Relaxed structures from a DFT study of interstitial B at the coincidence interface of Al3Sc(111) with Si-terminated 3C-SiC(111)

They can include metastable forms and reference structures, such as a clean host or a free molecule. Learned potentials proposed many of the starting structures, and made any amorphous part.

A slab (Al72BC52Sc24Si52, net moment 1 μB), relaxed in r2SCAN with the first 42 atoms held:
201
Lattice="11.5584 0 0 -5.7792 10.0099 0 0 0 35.03" pbc="T T F"
Si 0.038 0.011 13.966
Si 3.166 0.738 13.956
Si 6.247 1.494 13.966
Si 9.35 2.297 14.007
Si 0.934 3.042 13.97
Si 4.047 3.822 13.999
Si 7.133 4.646 13.97
Si -1.353 5.386 13.966
Si 1.764 6.127 13.999
Si 4.901 6.952 13.999
Si -3.546 7.731 13.956
Si -0.467 8.432 13.956
Si 2.645 9.213 13.97
C 1.39 1.29 14.541
C 4.519 2.018 14.539
C -3.136 5.917 14.541
C -0.034 6.62 14.539
C 6.227 8.263 14.539
C -2.209 8.97 14.476
C 0.899 9.693 14.541
C 9.83 0.523 14.655
C 7.574 2.768 14.655
C -0.912 3.6 14.655
C 2.263 4.312 14.652
C 5.369 5.163 14.652
C 3.079 7.427 14.652
Al 4.756 1.57 16.538
Al -0.542 6.639 16.538
Al 6.497 8.692 16.538
Al 1.865 1.313 16.568
Al 10.68 1.352 16.554
Al 7.867 1.618 16.554
Al -2.055 3.921 16.554
Sc 6.381 3.928 16.563
Sc 0.688 4.052 16.563
Al -3.393 6.317 16.568
Sc 3.642 8.921 16.563
Al 0.681 9.271 16.568
Al 3.391 4.073 16.657
Al 5.011 6.259 16.657
Al 2.309 6.569 16.657
Sc -2.209 8.97 16.673
Si 3.124 0.758 6.498
Si 6.238 1.525 6.498
Si 9.356 2.296 6.506
Si 0.903 3.071 6.504
Si 4.009 3.841 6.501
Si 7.128 4.599 6.502
Si -1.32 5.377 6.503
Si 1.788 6.153 6.502
Si 4.908 6.91 6.501
Si -3.543 7.683 6.499
Si -0.434 8.456 6.501
Si 2.686 9.226 6.498
Si -5.762 9.995 6.502
C 9.798 0.501 7.078
C 1.346 1.277 7.077
C 4.457 2.045 7.073
C 7.576 2.803 7.078
C -0.875 3.586 7.082
C 2.233 4.359 7.081
C 5.351 5.114 7.08
C -3.101 5.888 7.077
C 0.011 6.665 7.079
C 3.132 7.429 7.077
C 6.238 8.199 7.076
C -2.213 8.973 7.072
C 0.904 9.736 7.073
Si 9.798 0.502 8.98
Si 1.347 1.277 8.979
Si 4.459 2.041 8.976
Si 7.572 2.804 8.979
Si -0.878 3.586 8.982
Si 2.235 4.358 8.983
Si 5.348 5.115 8.982
Si -3.103 5.889 8.98
Si 0.012 6.664 8.98
Si 3.133 7.429 8.981
Si 6.239 8.201 8.978
Si -2.21 8.972 8.973
Si 0.907 9.736 8.977
C 4.908 0.243 9.569
C 8.023 1.008 9.582
C -0.432 1.793 9.583
C 2.68 2.564 9.582
C 5.793 3.318 9.584
C 8.898 4.089 9.583
C 0.456 4.87 9.586
C 3.573 5.633 9.59
C 6.675 6.399 9.584
C -1.769 7.172 9.572
C 1.357 7.939 9.583
C 4.465 8.714 9.584
C -3.988 9.489 9.571
Si 4.91 0.235 11.464
Si 8.025 1.012 11.477
Si -0.434 1.792 11.477
Si 2.688 2.557 11.479
Si 5.795 3.309 11.48
Si 8.9 4.087 11.478
Si 0.447 4.87 11.481
Si 3.571 5.634 11.489
Si 6.677 6.408 11.48
Si -1.775 7.173 11.465
Si 1.348 7.937 11.479
Si 4.471 8.721 11.48
Si -3.982 9.493 11.465
C 0.017 0.01 12.07
C 3.135 0.768 12.054
C 6.256 1.513 12.07
C 9.35 2.297 12.102
C 0.894 3.084 12.084
C 4.023 3.842 12.098
C 7.117 4.591 12.084
C -1.341 5.368 12.07
C 1.794 6.138 12.099
C 4.897 6.921 12.099
C -3.556 7.689 12.055
C -0.425 8.444 12.054
C 2.701 9.226 12.084
Al 0.627 2.305 18.892
Sc 3.477 2.302 18.893
Al 6.431 2.309 18.888
Sc 9.35 2.297 18.931
Al 7.926 4.748 18.894
Al -0.739 4.822 18.884
Sc 6.506 7.218 18.895
Sc 0.732 7.385 18.893
Al 2.162 9.848 18.893
Al 5.023 9.773 18.887
Al 2.08 4.807 18.956
Al 5.037 4.755 18.958
Al -2.155 7.302 18.955
Al 3.601 7.342 18.958
Al -3.68 9.76 18.954
Al -0.789 9.852 18.953
Sc 0.663 0.627 21.255
Al 3.558 0.622 21.285
Sc 6.47 0.648 21.257
Al 9.354 0.63 21.294
Al -0.765 3.133 21.286
Al 2.107 3.135 21.267
Al 5.009 3.125 21.285
Al 7.906 3.13 21.294
Sc -2.194 5.619 21.255
Sc 3.572 5.635 21.262
Al 6.471 5.612 21.278
Al 0.685 5.651 21.275
Al -3.643 8.125 21.29
Al 5.027 8.132 21.288
Al -0.76 8.154 21.287
Al 2.141 8.159 21.278
Al 2.123 1.46 23.633
Al 5.022 1.454 23.646
Sc 0.694 3.973 23.616
Al 3.578 3.961 23.628
Al -3.646 6.459 23.644
Al -0.761 6.471 23.632
Al 2.127 6.481 23.628
Al 5.018 6.467 23.631
Al -5.103 8.975 23.642
Al 0.675 8.987 23.645
Al -0.775 1.474 23.68
Al 7.925 1.478 23.686
Al -2.198 3.95 23.679
Sc 6.465 3.961 23.651
Sc -2.217 8.966 23.667
Sc 3.569 8.976 23.652
Sc 3.573 2.286 25.948
Sc 0.673 7.31 25.948
Sc 6.457 7.3 25.936
Al 6.444 2.295 26.048
Al 0.701 2.371 26.019
Al -0.691 4.78 26.019
Al 2.135 4.804 25.987
Al 5.053 4.772 26.046
Al 3.565 7.349 26.049
Al -0.824 9.77 26.049
Al 4.987 9.784 26.049
Al 7.873 4.785 26.051
Al -2.219 7.288 26.075
Al -3.67 9.801 26.074
Al 2.118 9.791 26.051
Sc 9.393 2.322 26.18
B -0.313 3.39 27.841
Sc 0.525 0.769 28.349
Sc -2.166 5.427 28.35
Sc 3.558 5.625 28.304
Sc 6.386 0.585 28.352
Al 2.035 3.206 28.383
Al 0.701 5.515 28.388
Al 9.275 0.286 28.521
Al 3.47 0.604 28.497
Al 4.922 3.105 28.48
Al 7.572 3.235 28.521
Al 6.431 5.677 28.475
Al -3.646 8.137 28.477
Al -0.834 8.059 28.495
Al 2.056 8.066 28.483
Al 5.037 8.087 28.471
Al 9.948 2.641 29.341

A slab (Al72BC52Sc24Si52, net moment 9.9 μB), relaxed in r2SCAN with the first 42 atoms held:
201
Lattice="11.5584 0 0 -5.7792 10.0099 0 0 0 35.03" pbc="T T F"
Si 0.038 0.011 13.966
Si 3.166 0.738 13.956
Si 6.247 1.494 13.966
Si 9.35 2.297 14.007
Si 0.934 3.042 13.97
Si 4.047 3.822 13.999
Si 7.133 4.646 13.97
Si -1.353 5.386 13.966
Si 1.764 6.127 13.999
Si 4.901 6.952 13.999
Si -3.546 7.731 13.956
Si -0.467 8.432 13.956
Si 2.645 9.213 13.97
C 1.39 1.29 14.541
C 4.519 2.018 14.539
C -3.136 5.917 14.541
C -0.034 6.62 14.539
C 6.227 8.263 14.539
C -2.209 8.97 14.476
C 0.899 9.693 14.541
C 9.83 0.523 14.655
C 7.574 2.768 14.655
C -0.912 3.6 14.655
C 2.263 4.312 14.652
C 5.369 5.163 14.652
C 3.079 7.427 14.652
Al 4.756 1.57 16.538
Al -0.542 6.639 16.538
Al 6.497 8.692 16.538
Al 1.865 1.313 16.568
Al 10.68 1.352 16.554
Al 7.867 1.618 16.554
Al -2.055 3.921 16.554
Sc 6.381 3.928 16.563
Sc 0.688 4.052 16.563
Al -3.393 6.317 16.568
Sc 3.642 8.921 16.563
Al 0.681 9.271 16.568
Al 3.391 4.073 16.657
Al 5.011 6.259 16.657
Al 2.309 6.569 16.657
Sc -2.209 8.97 16.673
B 5.346 5.117 5.571
Si 3.127 0.767 6.477
Si 6.241 1.521 6.471
Si 9.346 2.303 6.481
Si 0.909 3.07 6.481
Si 4.065 3.886 6.502
Si 7.054 4.625 6.503
Si -1.331 5.376 6.48
Si 1.788 6.146 6.471
Si 4.921 6.844 6.503
Si -3.542 7.69 6.468
Si -0.429 8.457 6.482
Si 2.691 9.218 6.48
Si -5.768 9.991 6.48
C 4.468 2.062 7.047
C 7.554 2.824 7.048
C -3.126 5.886 7.047
C 6.231 8.176 7.047
C 9.794 0.502 7.068
C 1.347 1.271 7.066
C -0.874 3.584 7.068
C 2.258 4.358 7.05
C 0.008 6.659 7.065
C 3.143 7.409 7.051
C -2.208 8.977 7.059
C 0.912 9.734 7.066
C 5.346 5.118 7.322
Si 9.798 0.501 8.971
Si 1.348 1.274 8.97
Si 4.463 2.048 8.967
Si 7.562 2.813 8.969
Si -0.878 3.584 8.971
Si 2.245 4.357 8.971
Si -3.113 5.887 8.968
Si 0.012 6.66 8.968
Si 3.136 7.42 8.971
Si 6.237 8.19 8.967
Si -2.21 8.971 8.961
Si 0.909 9.737 8.968
Si 5.345 5.116 9.102
C 4.908 0.245 9.557
C 8.022 1.014 9.57
C -0.432 1.792 9.575
C 2.682 2.563 9.572
C 5.794 3.305 9.619
C 8.896 4.09 9.571
C 0.46 4.867 9.572
C 3.557 5.637 9.626
C 6.685 6.408 9.619
C -1.772 7.169 9.557
C 1.359 7.938 9.57
C 4.464 8.711 9.573
C -3.99 9.485 9.558
Si 4.91 0.235 11.457
Si 8.025 1.013 11.471
Si -0.434 1.791 11.472
Si 2.689 2.557 11.474
Si 5.797 3.296 11.498
Si 8.899 4.087 11.472
Si 0.447 4.869 11.474
Si 3.557 5.637 11.508
Si 6.686 6.417 11.498
Si -1.775 7.173 11.457
Si 1.347 7.937 11.473
Si 4.471 8.719 11.474
Si -3.982 9.493 11.458
C 3.135 0.768 12.049
C -0.426 8.444 12.047
C 0.017 0.009 12.066
C 6.258 1.505 12.076
C 9.35 2.297 12.098
C 0.894 3.083 12.079
C 4.021 3.84 12.103
C 7.119 4.59 12.088
C -1.341 5.368 12.065
C 1.785 6.14 12.105
C 4.896 6.923 12.103
C -3.55 7.695 12.061
C 2.701 9.226 12.078
Al 0.628 2.307 18.894
Sc 3.476 2.301 18.897
Al 6.431 2.309 18.888
Sc 9.351 2.297 18.925
Al 7.925 4.748 18.894
Al -0.738 4.821 18.887
Sc 6.506 7.218 18.896
Sc 0.731 7.384 18.896
Al 2.163 9.848 18.893
Al 5.023 9.772 18.887
Al 2.08 4.807 18.961
Al 5.036 4.755 18.961
Al -2.154 7.299 18.951
Al 3.601 7.341 18.961
Al -3.682 9.76 18.951
Al -0.785 9.853 18.95
Sc 0.669 0.624 21.25
Sc 6.467 0.645 21.25
Sc -2.194 5.624 21.25
Al 3.559 0.628 21.292
Al 9.356 0.623 21.282
Al -0.757 3.137 21.283
Al 2.107 3.135 21.282
Al 5.007 3.127 21.29
Al 7.902 3.132 21.282
Al 0.686 5.648 21.291
Sc 3.574 5.634 21.268
Al 6.47 5.614 21.282
Al -3.642 8.125 21.292
Al -0.754 8.15 21.293
Al 5.03 8.128 21.292
Al 2.143 8.153 21.282
Al -0.762 1.461 23.643
Al 2.124 1.459 23.648
Al 5.019 1.464 23.647
Al 7.907 1.466 23.642
Al -2.201 3.966 23.643
Al 3.573 3.965 23.645
Al -3.644 6.467 23.648
Al -0.759 6.469 23.646
Al 2.129 6.471 23.646
Al 5.022 6.468 23.645
Al -5.094 8.97 23.646
Al 0.685 8.978 23.647
Sc 0.685 3.965 23.655
Sc 6.466 3.966 23.654
Sc -2.204 8.972 23.663
Sc 3.575 8.973 23.655
Sc 3.575 2.298 25.976
Sc 9.355 2.298 25.978
Sc 0.685 7.303 25.977
Sc 6.466 7.303 25.977
Al 0.685 2.327 26.054
Al 6.464 2.325 26.051
Al -0.735 4.787 26.051
Al 2.105 4.786 26.052
Al 5.046 4.786 26.051
Al 7.886 4.787 26.053
Al -2.204 7.331 26.055
Al 3.575 7.333 26.052
Al -3.625 9.791 26.054
Al -0.783 9.793 26.055
Al 2.155 9.791 26.053
Al 4.997 9.792 26.051
Sc 0.686 0.63 28.34
Sc 6.468 0.631 28.338
Sc -2.202 5.634 28.339
Sc 3.577 5.634 28.336
Al 3.578 0.605 28.503
Al 9.357 0.603 28.505
Al -0.734 3.145 28.502
Al 2.109 3.145 28.501
Al 5.044 3.145 28.501
Al 7.887 3.148 28.502
Al 0.689 5.609 28.503
Al 6.468 5.611 28.503
Al -3.624 8.149 28.502
Al 2.152 8.149 28.501
Al -0.78 8.152 28.501
Al 4.997 8.151 28.501

A slab (Al72BC52Sc24Si52, net moment 12.8 μB), relaxed in r2SCAN with the first 42 atoms held:
201
Lattice="11.5584 0 0 -5.7792 10.0099 0 0 0 35.03" pbc="T T F"
Si 0.038 0.011 13.966
Si 3.166 0.738 13.956
Si 6.247 1.494 13.966
Si 9.35 2.297 14.007
Si 0.934 3.042 13.97
Si 4.047 3.822 13.999
Si 7.133 4.646 13.97
Si -1.353 5.386 13.966
Si 1.764 6.127 13.999
Si 4.901 6.952 13.999
Si -3.546 7.731 13.956
Si -0.467 8.432 13.956
Si 2.645 9.213 13.97
C 1.39 1.29 14.541
C 4.519 2.018 14.539
C -3.136 5.917 14.541
C -0.034 6.62 14.539
C 6.227 8.263 14.539
C -2.209 8.97 14.476
C 0.899 9.693 14.541
C 9.83 0.523 14.655
C 7.574 2.768 14.655
C -0.912 3.6 14.655
C 2.263 4.312 14.652
C 5.369 5.163 14.652
C 3.079 7.427 14.652
Al 4.756 1.57 16.538
Al -0.542 6.639 16.538
Al 6.497 8.692 16.538
Al 1.865 1.313 16.568
Al 10.68 1.352 16.554
Al 7.867 1.618 16.554
Al -2.055 3.921 16.554
Sc 6.381 3.928 16.563
Sc 0.688 4.052 16.563
Al -3.393 6.317 16.568
Sc 3.642 8.921 16.563
Al 0.681 9.271 16.568
Al 3.391 4.073 16.657
Al 5.011 6.259 16.657
Al 2.309 6.569 16.657
Sc -2.209 8.97 16.673
Si 3.125 0.759 6.492
Si 6.238 1.525 6.495
Si 9.35 2.297 6.496
Si 0.902 3.071 6.495
Si 4.013 3.837 6.495
Si 7.124 4.604 6.495
Si -1.321 5.378 6.495
Si 1.794 6.149 6.495
Si 4.905 6.915 6.495
Si -3.543 7.685 6.492
Si -0.428 8.457 6.492
Si 2.686 9.226 6.495
Si -5.763 9.998 6.495
C 9.797 0.5 7.078
C 1.347 1.274 7.076
C 4.458 2.041 7.076
C 7.57 2.808 7.078
C -0.877 3.583 7.078
C 2.236 4.353 7.08
C 5.347 5.118 7.08
C -3.101 5.888 7.076
C 0.015 6.661 7.076
C 3.129 7.429 7.08
C 6.238 8.199 7.076
C -2.208 8.97 7.069
C 0.907 9.739 7.076
Si 9.799 0.501 8.98
Si 1.348 1.276 8.979
Si 4.459 2.039 8.978
Si 7.57 2.806 8.98
Si -0.878 3.584 8.98
Si 2.235 4.355 8.983
Si 5.346 5.117 8.983
Si -3.102 5.888 8.979
Si 0.013 6.662 8.978
Si 3.131 7.429 8.983
Si 6.24 8.2 8.978
Si -2.209 8.97 8.971
Si 0.908 9.738 8.979
C 4.908 0.242 9.57
C 8.024 1.01 9.582
C -0.432 1.792 9.582
C 2.68 2.562 9.583
C 5.791 3.319 9.584
C 8.899 4.088 9.582
C 0.456 4.868 9.584
C 3.571 5.634 9.59
C 6.676 6.398 9.583
C -1.768 7.171 9.57
C 1.356 7.94 9.583
C 4.465 8.714 9.583
C -3.987 9.488 9.57
Si 4.91 0.235 11.464
Si 8.025 1.013 11.477
Si -0.434 1.792 11.477
Si 2.688 2.557 11.48
Si 5.794 3.31 11.48
Si 8.9 4.087 11.477
Si 0.446 4.87 11.48
Si 3.571 5.634 11.489
Si 6.677 6.407 11.479
Si -1.775 7.173 11.464
Si 1.348 7.937 11.48
Si 4.471 8.721 11.48
Si -3.982 9.493 11.464
C 0.017 0.01 12.069
C 3.135 0.768 12.053
C 6.256 1.513 12.069
C 9.35 2.297 12.102
C 0.894 3.083 12.083
C 4.023 3.842 12.098
C 7.117 4.591 12.083
C -1.341 5.369 12.069
C 1.793 6.138 12.098
C 4.897 6.921 12.098
C -3.556 7.689 12.053
C -0.426 8.444 12.053
C 2.701 9.227 12.083
Al 0.628 2.31 18.896
Sc 3.478 2.301 18.893
Al 6.431 2.311 18.887
Sc 9.35 2.298 18.919
Al 7.926 4.749 18.893
Al -0.735 4.821 18.887
Sc 6.506 7.22 18.904
Sc 0.732 7.385 18.892
Al 2.163 9.848 18.892
Al 5.023 9.773 18.887
Al -0.786 9.853 18.949
Al 2.078 4.806 18.962
Al 5.035 4.756 18.961
Al -2.154 7.299 18.95
Al 3.601 7.341 18.961
Al -3.682 9.761 18.951
Sc 6.466 0.646 21.247
Sc 0.669 0.622 21.252
Al 3.558 0.627 21.288
Al 9.356 0.622 21.277
Al -0.754 3.14 21.272
Al 2.105 3.137 21.271
Al 5.006 3.13 21.286
Al 7.901 3.135 21.277
Sc -2.196 5.627 21.251
Al 0.686 5.646 21.28
Sc 3.576 5.636 21.27
Al 6.469 5.621 21.292
Al -3.647 8.123 21.304
Al 5.034 8.126 21.303
Al -0.756 8.151 21.288
Al 2.144 8.154 21.277
Al -0.76 1.463 23.633
Al 2.12 1.46 23.636
Al 5.018 1.466 23.636
Al 7.908 1.469 23.631
Al -2.201 3.97 23.632
Sc 0.685 3.967 23.649
Al 3.572 3.97 23.636
Al -0.761 6.468 23.635
Al 2.131 6.47 23.637
Al 0.684 8.977 23.636
Sc 6.466 3.965 23.653
Al -3.657 6.476 23.673
Al 5.034 6.476 23.671
Al -5.095 8.957 23.673
Sc -2.203 8.973 23.663
Sc 3.572 8.975 23.654
Sc 3.567 2.303 25.936
Sc 9.362 2.305 25.938
Sc 0.686 7.296 25.938
Al 6.465 2.333 26.049
Al 5.022 4.779 26.036
Al 7.909 4.777 26.039
Al -2.183 7.317 26.041
Al 3.556 7.318 26.039
Al -3.628 9.816 26.041
Al 4.999 9.818 26.039
Al 0.686 2.325 26.06
Al -0.735 4.789 26.057
Al 2.11 4.789 26.059
Sc 6.467 7.304 26.144
Al -0.789 9.79 26.053
Al 2.161 9.789 26.052
Sc 6.469 0.631 28.316
Sc 0.687 0.567 28.373
Sc -2.255 5.665 28.369
Sc 3.635 5.67 28.372
Al 3.606 0.7 28.5
Al 9.331 0.704 28.5
Al 4.974 3.073 28.498
Al 7.96 3.075 28.497
Al -0.718 3.153 28.486
Al 2.098 3.155 28.482
Al 6.469 5.256 28.475
Al 0.692 5.593 28.483
Al -0.684 8.128 28.496
Al 2.056 8.125 28.5
Al -3.322 8.325 28.47
Al 4.692 8.33 28.476
B 6.462 7.303 28.802
